DFT results

| crystal | symmetry | system | functional | remark | on-site force constant (stiffest axis, with all other atoms held) [eV/Å²] | on-site force constant (middle axis, with all other atoms held) [eV/Å²] | on-site force constant (softest axis, with all other atoms held) [eV/Å²] |
|---|---|---|---|---|---|---|---|
| 4H-CSi | P6₃mc | N_{C}–Si_{C} center, 4H polytype, charge -1, Cs symmetry, atom: the defect's N, with 4 Si as neighbours | DFT (r2SCAN) | the structure may be metastable in r2SCAN; may depend on the cell's size and k-points | 27.8 | 15.9 | 7.73 |
| zinc-blende InP | F-43m | Si on In's site, charge +1, Td symmetry, atom: the defect's Si, with 4 P as neighbours | DFT (r2SCAN) | further local modes may be missing | 11.9 | 11.9 | 11.9 |
| θ-Al₂O₃ | C2/m | Si_{Al}–Si_{Al} center, charge -2, Cs symmetry, atom: the defect's Si with the shorter distance to its nearest O, with 3 O and 1 Si as neighbours | DFT (r2SCAN) | - | 40.1 | 33.8 | 33.1 |
| rutile GeO₂ | P4₂/mnm | N_{O}, charge -1, C2v symmetry, atom: the defect's N, with 3 Ge as neighbours | DFT (r2SCAN) | - | 46.0 | 32.2 | 7.32 |